At the GGA-PBEsol level, Mo migration by the interstitial mechanism in 4H-SiC in P63mc (path: the lowest for long-range travel within one plane, charge +1) (remark: a rival form or path lies close; the supercell may bias an open shell's anisotropy; not checked against measurements) shows a slope of the migration barrier with tensile biaxial strain in the (001) plane of 18 meV/%, a slope of the migration barrier with tensile strain under uniaxial stress along [100] (minimum over orientations) of -57 meV/% and a slope of the migration barrier with tensile strain under uniaxial stress along [100] (maximum over orientations) of 57 meV/%.

At the GGA-PBEsol level, Cu hopping between interstitial positions in o-hafnium dioxide in Pca2_1 (path: the lowest for long-range travel along one line, charge +2) (remark: the supercell may bias an open shell's anisotropy; not checked against measurements) shows a slope of the migration barrier with tensile biaxial strain in the (001) plane of -31 meV/% and a slope of the migration barrier with tensile strain under uniaxial stress along [100] of -17 meV/%.